Computed values

crystal	space group	case	measured	theory	remark	result
LBO (LiB3O5)	Pna21	-	formation enthalpy -1113.7 kcal/mol for Li2B6O10 (polycrystal, 298 K, solution calorimetry)	r²SCAN	-	formation energy per atom -2.59 eV atom⁻¹
CuCd2AlS4	I-42m	(102) face	-	r²SCAN	-	γ_surf 0.55 J m⁻²
As2Te2Se	R-3m	Zn on As's site	-	a hydrogen-like model (on r2SCAN+rVV10's band mass)	a hydrogen-like estimate	acceptor ionisation energy (EA − EV) 0.00 eV; ionization energy of the deepest defect level, measured from the nearer band edge 0.00 eV
orthorhombic perovskite PrInO3	-	-	-	r²SCAN	-	V/N 13.9 A^3/atom
Sc3SbSe2	C2/c	-	-	the RPA on formation and cohesion (on r2SCAN's orbitals)	-	formation energy E_f at the RPA level -1.51 eV atom⁻¹; RPA atomization energy per atom 4.73 eV atom⁻¹
Zr3NbC4	R-3m	(01-18) face	-	r²SCAN	-	r2SCAN energy change on adsorption of H2O without dissociation -0.70 eV
WZnAl2	I4/mmm	-	-	r²SCAN	-	rigidity modulus 120 GPa; elastic modulus 290 GPa
LaBi3Te6	R3m	-	-	r²SCAN	-	formation energy per atom -0.63 eV atom⁻¹
Rb4TlBi(IO3)10	C2	-	-	r²SCAN	-	V/N 17.3 A^3/atom
Ba3Sr4O7	Immm	-	-	an optimally tuned hybrid (PBE-based)	-	optimally tuned short-range exact-exchange fraction 25.2 %; Wannier spread Ω of the orbital used for tuning 1.58 Å²
BaGe	Cmcm	-	-	r2SCAN+rVV10	-	formation energy per atom -0.74 eV atom⁻¹
HfN	P63/mmc	-	HfN (cubic, Fm-3m): formation enthalpy -88.24 kcal/mol	r²SCAN	-	formation energy per atom -1.92 eV atom⁻¹
PtAl35N36	P3m1	-	-	r²SCAN	-	formation energy per atom -1.52 eV atom⁻¹
Sr3Ca2Bi3	P63/mcm	compare: mixture	-	LDA	-	volume in the local-density approximation 33.19 A^3/atom; energy of formation ΔEf (DFT-LDA) -0.956 eV atom⁻¹; maximum atomic moment m_max within the LDA 0.03 μB
LuPtGa5	P4/mmm	-	-	r²SCAN	-	V/N 17.9 A^3/atom
half-Heusler MgNiSb	F-43m	-	-	r2SCANh	-	crystal density 6.25 g cm⁻³; energy relative to the most stable decomposition products -42 meV atom⁻¹
Mg2ScSbO6	R3	-	-	r²SCAN	-	K0 172 GPa
CuSi64	R-3m	-	-	r²SCAN	-	crystal density 2.38 g cm⁻³; energy relative to the most stable decomposition products 30 meV atom⁻¹; E_coh per atom 4.63 eV atom⁻¹; total DOS at the Fermi energy 0.10 per eV per atom
MgSi2O5	P-1	-	-	r2SCAN+rVV10	-	theoretical energy gap 5.77 eV
Nb2BeGe	P21/m	-	-	r²SCAN	-	elongation of the crystal's equilibrium form 1.03; degree of flatness of the equilibrium particle shape 1; area fraction of the dominant facet family in the Wulff shape 23 %; weighted surface energy γ̄ (Wulff shape) 2.45 J m⁻²; E_f of a 5 nm nanoparticle -0.220 eV atom⁻¹; equilibrium morphology sphericity 0.94
Ti2Ni3Ge	P63/mmc	-	-	r²SCAN	-	theoretical energy gap 0.00 eV
La16NiSi11	P-4	-	-	r²SCAN	-	V/N 28.8 A^3/atom
TlY(BO3)2	R-3	(01-12) surface	-	r²SCAN	-	γ_surf 0.98 J m⁻²
TiNiSi-type MnCoSi	-	-	-	a learned potential, on slabs that it relaxed and DFT didn't	-	weighted surface energy ⟨γ⟩ from the Wulff construction (slabs optimised with an ML potential, not with DFT) 2.30 J m⁻²; relative area of the predominant {hkl} family on the equilibrium crystal shape (ECS), from MLIP-optimized slabs without DFT reoptimization 29 %; flatness of the Wulff construction from slabs optimized with a machine-learned interatomic potential and not with DFT 1.05; equilibrium crystal shape (ECS) elongation from MLFF-relaxed slabs without DFT relaxation 1.077; equilibrium morphology sphericity (slabs optimised by ML potential, not by DFT) 0.97
Sc4TlAl	P-6m2	(11-20) face	-	PBEsol	-	γ_surf 1.27 J m⁻²
HfVIr	Cmcm	(110) face	-	r²SCAN	-	γ_surf 2.63 J m⁻²
Gd3Ni6Ga2	Im-3m	-	-	r²SCAN	-	V/N 15.9 A^3/atom
beta-NaFeO2-type LiInS2	-	-	-	r²SCAN	-	K0 40 GPa
Li2ZnSnS4	I-4	-	Li2ZnSnS4 (phase not stated): density 3.173 g/cm³ (calculated from X-ray cell)	r²SCAN	-	crystal density 3.17 g cm⁻³; energy relative to the most stable decomposition products -18 meV atom⁻¹; E_coh per atom 3.52 eV atom⁻¹
Ca16N8BrF7	P-1	-	-	r²SCAN	-	mean sound velocity (Debye average) 4.03 km/s; longitudinal sound velocity along the fastest direction 7.11 km/s; minimum sound velocity over all directions 2.99 km/s; acoustic impedance Z (polycrystal) 19.8 MRayl; Cahill minimum thermal conductivity κ_min at 300 K 1.03 W m⁻¹ K⁻¹
AlGe	P-1	-	-	r²SCAN	-	K0 63 GPa
Pb31VSe32	I4/mmm	-	-	r2SCAN+rVV10	-	crystal density 8.15 g cm⁻³; energy relative to the most stable decomposition products 15 meV atom⁻¹; E_coh per atom 3.60 eV atom⁻¹